DFT results

single Cd atom on free-standing monolayer 1H-MoSe2 with a V_MoSe3 vacancy complex (one Mo and three neighbouring Se, cut from the upper face), binding site reached from above, in-plane periodic sheet, 77 atoms per cell excluding the adatom by r2SCAN+rVV10 → top filled electronic level, measured from the vacuum level on the side where the atom sits -5.40 eV, ε_LUMO relative to E_vac on the atom's side -4.71 eV
hydroxylated rutile SnO2(110) with 4.7 terminal and 4.7 bridging OH groups per nm², reaction O-SnCl3* + H2O → O-SnCl2(OH)* + HCl (co-reactant's ligand exchange; following O-H* + SnCl4 → O-SnCl3* + HCl; the grafted Sn is bonded to one O and one OH of the surface), lateral cell area of 1.29 nm² by r2SCAN+rVV10 (remark: sensitive to the slab's thickness) → Bader net atomic charge on the reacting Sn atom, transition state 2.37 e, Bader net atomic charge on the reacting Cl atom, transition state -0.57 e, Bader net atomic charge on the reacting O atom, transition state -1.17 e, Bader net atomic charge on the reacting H atom, transition state 0.48 e
the reactant complex of the gas-phase protolysis MoHCp(CO)3 + HCOOH → MoH(HCOO)(CO)3 + CpH, singlet by ωB97M-V//ωB97X-D3(BJ) (remark: not checked against measurements) → relative enthalpy ΔH at 298 K (isolated reactants taken as zero) -21.1 kJ mol⁻¹
the aqueous cleavage of the In-P bond of In(OH)2(H2O)-PH2 (a cluster model of InP) by acid hydrolysis with H3O⁺, 6 further explicit waters, etchant at 1 mol/L, hydrolysis by r2SCAN-D4/SMD//B3LYP-D4 (remark: this method missed its lab check; includes the metal's uptake of water; the metal may hold too few waters) → Gibbs free energy of association of the separated reactants into the reactant complex at 25 °C -53.8 kJ mol⁻¹, Gibbs energy at 25 °C of the hydrogen-transfer transition state TS1 with respect to the infinitely separated reactants 18.0 kJ mol⁻¹, ΔG(intermediate) vs. separated reactants (bond intact, no new ligand on the metal except H2O, 25 °C) -34.1 kJ mol⁻¹, ΔG of the product complex vs. separated reactants (25 °C) -35.8 kJ mol⁻¹
reaction MoH2Cp2* → MoH2(cyclo[CCHCHCHCH])(Cp)* + H* on Si-terminated tetragonal MoSi2(112) precovered with 7.3 H per nm², lateral cell area: 1.65 nm² by rev-vdW-DF2 → d_TS(C-H), breaking bond 1.28 Å, abs(ν_imag) at the TS, rigid slab 196 cm⁻¹, net Bader charge of the adsorbate at the transition state 0.13 e, ΔZPE‡ (forward) -0.12 eV
Al2O3/GaN(0001) stack, Al atom (bonded to 4 O at 1.73 to 1.82 Å; 3.2 Å from the defect's centre; 1.6 Å into the amorphous Al2O3 from the interface at the Ga face (0001) of GaN) at an O vacancy with added H (charge +3; 2.7 Å into the amorphous Al2O3 from the interface at the Ga face (0001) of GaN) in a stack by PBEsol ΔSCF on HSE06 geometries (remark: atoms' shifts narrowly missed their lab check; one small model of the interface; the glass has partly ordered; includes a wider rearrangement of the stack; atoms move off their sites; the passivant doesn't stay bonded at the defect; the frozen core made Al's shifts 12% off in test molecules) → ΔE_B(Al 2p) relative to the same atom in the defect-free system 0.75 eV, ΔE_B^initial(Al 2p) vs. the same atom without the defect 0.81 eV, final-state relaxation contribution to the Al 2p BE shift vs. the same atom with no defect -0.06 eV
SiCl3OH_ad on the Si termination of tetragonal WSi2(112) already bearing O adatoms at an areal density of 12.9 nm⁻², lateral cell area: 1.24 nm² by r2SCAN+rVV10//rev-vdW-DF2 (remark: the same calculation in rev-vdW-DF2 missed its lab check on clean surfaces; the surface itself rearranges; it may split as it lands; may include a further rebuilding of the surface) → adsorbate binding energy (negative = attractive) -1.16 eV
(0001)-oriented wurtzite Al0.86Sc0.14N between short-circuited (110)-oriented WSi2 electrodes, 8 cation planes thick, ordered alloy with zigzag chains of the rarer cation, tetragonal WSi2 strained to fit the film, abrupt single-domain model by LDA on r2SCAN+rVV10 geometries (remark: not checked against measurements; the electrode is strained by up to 7.7%; an electrode reconstructed) → out-of-plane electric field E_film (negative if opposed to the polarization P) 2.1 MV/cm
clean Si(100) surface with the p(2×2) buckled-dimer reconstruction, one impact of a neutral 25 eV Br atom, normal impact on a slab at 0 K, aimed 0.1 Å away from the topmost Si, with a top Si atom 0.10 Å off the incident axis and another Si, 1.4 Å deep, 1.82 Å off it by RPBE on r2SCAN geometries (remark: not checked against measurements; not converged with the k-mesh; one trajectory, not a mean) → irreversible energy change: relaxed slab with the Br and all ejecta at rest, over the untouched slab and the free projectile 2.41 eV
cubic CeO2, potassium interstitial (K_{i}), Δμ_i = 0 for all elements, relative to the elemental phases by r2SCAN with HSE06 band edges (remark: a lower state may be missing; not checked against measurements) → E_form (E_F at midgap) 1.90 eV, ground-state defect charge for E_F − E_V = E_g/2 1 e
OH-covered bixbyite In2O3(111), bridging OH site density 3.4 per nm², reaction O-H* + (O)2InMe* → (O)3In* + CH4 (later ligand exchange; following O-H* + InMe3 → O-InMe2* + CH4 and then O-H* + O-InMe2* → (O)2InMe* + CH4; the grafted In is bonded to three O of the surface), lateral cell area of 1.78 nm² by r2SCAN+rVV10 (remark: charge probably enters the slab's conduction band, so it's sensitive to the k-mesh and method; the saddle covers only a later part of the step) → TS distance between the H and C atoms that become bonded 1.18 Å, TS distance between the In and O atoms that become bonded 1.99 Å, TS bond length of the O–H bond that is cleaved 1.40 Å, TS bond length of the In–C bond that is cleaved 3.38 Å, minimum possible magnitude of the imaginary frequency at the saddle point 419 cm⁻¹
single interstitial Ti atom in a-Si2N2O, in charge state +2, E_F = (E_VBM + E_CBM)/2, averaged over the most favourable site per cell by r2SCAN+rVV10 on r2SCAN geometries (remark: not checked against measurements; a learned potential made the glass; the guest binds to a flaw of the glass in some cells) → solution energy referenced to bulk Ti 0.11 eV, solution energy relative to a free Ti atom -4.77 eV
NH2 on Al/Ni-terminated NiAl(110) with 6.4 preadsorbed NH per nm², lateral cell area: 0.94 nm² by RPBE//rev-vdW-DF2 (remark: the same calculation in rev-vdW-DF2 missed its lab check on clean surfaces) → formation energy (reference species: NH3(g), H2(g)) 0.11 eV, change in adsorption energy relative to the clean surface (positive = weaker binding) 0.09 eV
GaN, silicon-on-gallium substitution neighboring a nitrogen self-interstitial (Si_{Ga}–N_{i}), q = +1, S = 1/2, approximate Cs symmetry by PBEsol on HSE06 geometries → total gallium spin population 0.04 electrons, total nitrogen spin population 0.93 electrons, total silicon spin population 0.03 electrons
low-density a-InGaZnO4 (5.53 g/cm³) with interstitial O, at a site where it rests at charge 0 as a peroxide ion, with O bonded to Zn at 2.00 Å, In at 2.16 Å, and O bonded to Zn at 2.06 Å, Zn at 2.11 Å, In at 2.28 Å by r²SCAN (remark: a learned potential made the glass; not checked against measurements, and a related check on crystals missed; one site in one model; includes a lasting rearrangement of the glass) → (0/2-) CTL above the VBM 0.60 eV
fully NH-covered TiN(111), with NH on the N sites that continue the bulk lattice, F atom (in F4S, which has no bond to the surface; bonded to S; accepting an H bond from N; one of 2 alike) of reacted SF6 (split into F4S (with no bond to the surface) and 2 × F (on Ti)), adsorbed at an areal density of 1.08/nm² by r2SCAN on r2SCAN+rVV10 geometries (remark: an idealized termination; other products may be lower; a charge-transfer final state, so the main line may lie higher) → net Bader charge of the core-ionized fluorine atom, core-hole charge included 0.01 e, change in adsorbate Bader electron population from the ground state to the core-hole state (overestimates electron transfer) 0.60
polar o-HfO2 co-doped on the cation sublattice with Ca (3.12%) and W (3.12%), 0 GPa, Hf30CaWO64 quasirandom supercell, single configuration, single domain, 1-axis on the long axis, 3-axis on the polarization vector as defined from cubic fluorite by PBEsol (remark: not checked against measurements) → d33 -1.9 pm/V, d31 -3.8 pm/V, d32 -1.7 pm/V, d15 -2.9 pm/V, d24 7.8 pm/V, d33,f of a substrate-clamped film along the c axis -3.64 pm/V
amorphous In-Ga-Zn oxide (In:Ga:Zn = 1:2:1), In atom (bonded to 5 O at 2.05 to 2.28 Å), defect-free, quenched sample 5 by HSE06 on r2SCAN geometries (remark: such values missed their lab check, which had only other elements; a learned potential made the glass) → ¹¹⁵In NMR quadrupolar coupling parameter C_Q 101 MHz
an adlayer of acac on Rh(100), 1.16 nm² cell, acac: acetylacetonate by rev-vdW-DF2 → surface work function at 3.4 adsorbates/nm² 3.39 eV, average Bader charge per adsorbate at a coverage of 3.4 nm⁻² -0.78 e, surface work function at 4.3 adsorbates/nm² 4.34 eV, average Bader charge per adsorbate at a coverage of 4.3 nm⁻² -0.52 e
the gas-phase oxidative addition Pt(PF3)3 + HI → PtHI(PF3)3 by PW6B95-D3(BJ)//ωB97X-D3(BJ) (remark: the same calculation in ωB97M-V missed its lab check on transition metals' reaction enthalpies; the path may end in a higher isomer of the product) → ΔH_rxn at 298 K -62.7 kJ mol⁻¹
4H-SiC (P6_3mc, #186), sulfur-on-carbon substitution neighboring a silicon-site vacancy (S_{C}–V_{Si}), on a hexagonal C lattice site and a quasi-cubic Si lattice site, total spin moment 2 μB in the 0 charge state and 1 μB in the -1 charge state by HSE06 (remark: the spin is unsure; such values missed their lab check) → free-to-bound emission linewidth at 0 K (electron capture in charge state 0) 0.29 eV, photoluminescence linewidth at 0 K for recombination of a valence-band hole with the defect in charge state -1 0.35 eV
monoclinic HfO2, calcium-on-hafnium substitution neighboring a copper interstitial (Ca_{Hf}–Cu_{i}), charge +2, spin 1/2, about C1 symmetry, nucleus: O with 3 Hf at 2.12 to 2.16 Å and 1 O at 2.30 Å, 2.3 Å from the atom with the most spin by r2SCAN on HSE06 geometries → ¹⁷O C_Q -6.73 MHz, site spin magnetisation (Voronoi-cell integration) 0.415 electrons
V_O+H complex in a-InGeO with In:Ge = 5:1, Fermi level at E_c, μ referenced to ½E[O2] and ½E[H2] by r²SCAN (remark: a learned potential made the glass; not checked against measurements; some of its traps are shallow in r2SCAN, and may ionise in a larger cell) → σ of the defect formation energy E^f over all sampled sites for q = -1 0.68 eV
orthorhombic Ta3N5, erbium-on-tantalum substitution (Er_{Ta}), at the 4c position, 6 × N at ⟨d⟩ = 2.08 Å by r2SCAN with HSE06 band edges (remark: a charge may not be stable; such peaks were too low in GaN) → vertical emission energy for radiative electron capture by the +2 state 0.80 eV